First-principles data

1. MgRh₃In₂ in P4/mmm, cadmium atom occupying an indium lattice site, 1 out of 8: DFT-r2SCAN N(E) within ~0.4 eV of E_F 0.305 states/eV per atom
2. YMn₄Si₂ in Cmmm, neutral interstitial yttrium, 28 atoms/cell: DFT (LDA) N(E) within ~0.4 eV of E_F 0.686 states/eV per atom